Computed values

ZrNb2C3 (P63/mmc) was studied in linear response in r2SCAN, where its dimensionless e-ph coupling constant equals 0.60. Li3MgSi4 (C2, monoclinic) was studied in linear response in r2SCAN, where its dimensionless e-ph coupling constant equals 0.66. Within linear response in r2SCAN, Ti2Be17 (R-3m) (spin-orbit: if heavy) is found to have a dimensionless e-ph coupling constant of 0.26. Hf2Be2C3 (R-3m) was studied in linear response in r2SCAN, where its dimensionless e-ph coupling constant equals 0.20. Within linear response in r2SCAN, CaNb2CN2 (P6_3/mmc, hexagonal) (spin-orbit: if heavy) is found to have a dimensionless e-ph coupling constant of 0.77. LiLaMg2 (F-43m) was studied in linear response in PBEsol, where its dimensionless e-ph coupling constant equals 0.17. Ni2GaGe (Fm-3m, cubic) (spin-orbit: if heavy) was studied in linear response in r2SCAN, where its dimensionless e-ph coupling constant equals 0.80. LaB (Cmcm, orthorhombic) (spin-orbit: if heavy) was studied in linear response in r2SCAN, where its dimensionless e-ph coupling constant equals 0.56. Mg3B5C (P-6m2, hexagonal) (spin-orbit: if heavy) was studied in linear response in r2SCAN, where its dimensionless e-ph coupling constant equals 0.50. Rh2B (P6_3/mmc, hexagonal) (spin-orbit: if heavy) was studied in linear response in r2SCAN, where its dimensionless e-ph coupling constant equals 0.48. Ti2NbC2N (Immm) (spin-orbit: if heavy) was studied in linear response in r2SCAN, where its dimensionless e-ph coupling constant equals 0.50. Within linear response in r2SCAN, In3Se4 (R-3m) is found to have a dimensionless e-ph coupling constant of 0.71.